Computed values

monoclinic WO2 (P21/c), (11-1) surface
functional: DFT (r2SCAN)
electron work function: 3.94 eV
lab value: WO2 (P21/c): work function = 4.95 eV

BiInS₂ (P2₁/m), (111̄) face
functional: r²SCAN+rVV10
electron work function: 4.54 eV

PdGeTe (P213), (100) surface
functional: r²SCAN+rVV10
electron work function: 4.89 eV

Sc₂TcNi (Fm3̄m), (311) face, without spin polarization
functional: r²SCAN+rVV10
electron work function: 3.44 eV

Dy₂RhAg (Fm3̄m), (110) face
functional: DFT (r2SCAN)
electron work function: 3.33 eV

Sc₂TcAl (Fm3̄m), (110) face
functional: DFT (r2SCAN)
electron work function: 3.75 eV

TaVMn₂ (Fm3̄m), (331) face, without spin polarization
functional: DFT (r2SCAN)
electron work function: 4.20 eV

FeNiBe₂ (P4/mmm), (101) face
functional: DFT (r2SCAN)
electron work function: 4.56 eV

Ti₂Ru₄BeSi (I4₁/amd), (212) face
functional: DFT (r2SCAN)
electron work function: 4.17 eV

PtSi₂ (Fm3̄m), (110) face
functional: DFT (r2SCAN)
electron work function: 4.76 eV

YbNiSi₂ (Cmcm), (131) face, without spin polarization
functional: DFT (r2SCAN)
electron work function: 4.03 eV

CuNi₂O₄ (Fd3̄m), (100) face
functional: DFT (r2SCAN)
electron work function: 5.35 eV

Ir2InP (Pmmn), (001) surface
functional: DFT (r2SCAN)
electron work function: 3.74 eV

HfZrSb (Pnma), (001) face
functional: DFT (r2SCAN)
electron work function: 3.93 eV

C1b MgAgAs, (100) face
functional: DFT (r2SCAN)
electron work function: 4.04 eV

tetragonal Mo2B (I4/mcm), (001) surface
functional: DFT (r2SCAN)
electron work function: 4.97 eV

Hf4N5 (I4/m), (100) surface
functional: DFT (r2SCAN)
electron work function: 2.19 eV

YCoN (P4₂/mmc), (100) face
functional: DFT (r2SCAN)
electron work function: 2.49 eV

La3Al2O7 (I4/mmm), (001) surface
functional: r²SCAN+rVV10
electron work function: 2.96 eV

MoReO6 (Fm-3m), (211) surface
functional: r²SCAN+U
electron work function: 6.53 eV

Sc3S4 (Cmmm), (021) surface
functional: DFT (r2SCAN)
electron work function: 3.74 eV

Zr5RuSb3 (P63/mcm), (21-30) surface
functional: DFT (r2SCAN)
electron work function: 3.89 eV

ZrNiAl₂ (Cmcm), (112) face, without spin polarization
functional: r²SCAN+rVV10
electron work function: 4.43 eV

TlTiS₂ (P6₃/mmc), (0001) face
functional: DFT (r2SCAN)
electron work function: 2.88 eV